| Crystal | Symmetry | System | Theory | Remark | Result |
|---|---|---|---|---|---|
| ordered In0.5Ga0.5As0.5P0.5 | P-4m2, tetragonal | uniaxially strained by -1.5% along [001] | r2SCAN+D3(BJ)-ATM | - | atomic volume 24 A^3/atom |
| TiMgN2 | Pmmn, orthorhombic | - | DFT (r2SCAN) | - | atomic volume 12 A^3/atom |
| AlAg8 | I4/mmm, tetragonal | (110) plane strained biaxially by +3%, remaining dimensions unchanged | EAM (force field) | - | E_strain 17.60 meV atom⁻¹; mean biaxial stress (tension positive) 5.013 GPa |
| RhNi3 | Pm-3m, cubic | - | optPBE-vdW | - | net magnetization 0.6 μB/atom |
| NiSe2 | P-3m1, trigonal | - | r2SCAN+D3(BJ) | without LO-TO splitting | highest Γ-point phonon frequency 276 1/cm |
| MgZnSe2 | R3m | +3% biaxial strain in the (0001) plane | DFT (r2SCAN) | - | out-of-plane strain ε⊥ for the (0001) orientation -2.004 % |
| GaHg2CuSe4 | I-4, tetragonal | - | DFT (LDA) | - | atomic volume 24 A^3/atom |
| PdPtGe | P4/nmm | - | DFT (PBEsol) | - | atomic volume 16 A^3/atom |